First-principles data

## WSSe (P-3m1), sheet, 2 layers
PBE+D3(BJ) results
IP: 4.47 eV

## CoNiAl (P3m1, trigonal), neutral Al vacancy defect, 27 atoms per supercell, pure elements as reference
PBEsol results
formation enthalpy: 1.37 eV

## LaYO3 (P3m1), (11-20) surface, 7.6 Å film
PBE results
IP: 4.19 eV

## ordered Mg0.2Zn0.8S0.8Se0.2 (11-20) (R3m, rhombohedral), 3.9 Å thick layer
PBE results
E_vac − E_CBM: 3.27 eV

## ZrRuSi2 (010) (Pmc21, orthorhombic), 14.1 Å thick layer
PBE results
work function: 2.93 eV

## Cu3TeS3Cl (Cm), neutral Te vacancy, under +0.5% of biaxial strain in the (11-20) plane, 32-atom cell, from the pure elements
optB88-vdW results
remark: doubtful: it includes the strain energy of another functional's geometry
formation enthalpy: 1.25 eV

## CoNiSi4 (R-3m, rhombohedral)
PBEsol results
mean atomic volume: 12.6 A^3/atom

## β-gallium monosulfide (P63/mmc, hexagonal), 2D slab, N = 2 layers
r²SCAN+D3(BJ) results
calculated lowest direct band-gap energy E_dir: 2.776 eV
measured: bulk GaS (hexagonal layered, P63/mmc): smallest direct gap = 3.1 eV

## Al3InO6 (R3)
PBE results
mean high-frequency relative permittivity: 3.708
directionally averaged long-wavelength refractive index: 1.926
optical anisotropy Δn (ne − no): -0.026

## Al4Hf3C6 (R-3m, rhombohedral)
r2SCAN results
mean density of states in a window of roughly ±0.4 eV centred on EF: 0.124 states/eV per atom

## zinc-blende InAs (F-43m), neutral In vacancy, 32-atom cell
PBE results
average outward relaxation of the first-neighbor shell around the defect: -0.302 angstrom
maximum host-atom displacement: 0.302 angstrom

## Sc2InN3 (10-10) (P-3m1, trigonal), 5.6 Å thick layer
PBE results
remark: doubtful: it includes the strain energy of another functional's geometry
surface energy σ: 2.80 J/m²

## VTaNbC3 (P3m1, trigonal)
PBEsol results
mean density of states in a window of roughly ±0.4 eV centred on EF: 0.425 states/eV per atom

## ilmenite cobalt titanium trioxide
PBEsol results
total magnetic moment per atom: 0.60 μB/atom

## LaYRh6B2 (P4/mmm)
PBE results
C44: 57.47 GPa

## InGaS2 (P-3m1), sheet, 1 layer
HSE06@PBE results
remark: doubtful
IP: 7.07 eV

## CuPt-ordered Ga0.5Al0.5As (11-20) (R3m, rhombohedral), 10.1 Å thick layer
revPBE+D3(BJ) results
remark: doubtful: it includes the strain energy of another functional's geometry
surface energy σ: 1.03 J/m²

## SnZnTe2 (R3m, rhombohedral), 2D slab, N = 2 layers
LDA results
calculated E_gap: 0.34 eV

## ScTaFeCo (P4mm, tetragonal)
r2SCAN results
mean density of states in a window of roughly ±0.4 eV centred on EF: 0.521 states/eV per atom
electron spin polarization in an energy window around EF: 45.17 %
highest spin moment of any atom: 1.248 μB

## antifluorite diiridium phosphide (111), 12.9 Å thick layer
RPBE results
remark: doubtful: it includes the strain energy of another functional's geometry
surface energy σ: 1.94 J/m²

## MnP-type platinum monogermanide
PBEsol results
mean density of states in a window of roughly ±0.2 eV centred on EF: 0.245 states/eV per atom

## MgNi2P (100) (Pnma, orthorhombic), 9.6 Å thick layer
r2SCAN results
mean density of states in a window of roughly ±0.2 eV centred on EF: 0.385 states/eV per atom

## platinum disulphide (P-3m1, trigonal), 2D slab, N = 3 layers
PBE results
remark: doubtful: it includes the strain energy of another functional's geometry
cleavage energy Ecl: -0.22 J/m²

## VGe2As (R3m, rhombohedral), 2D slab, N = 2 layers
rev-vdW-DF2 results
nearest-neighbor distance averaged over all atoms: 2.501 angstrom
distance between the outermost atomic planes: 10.91 angstrom
average layer-to-layer distance: 6.683 angstrom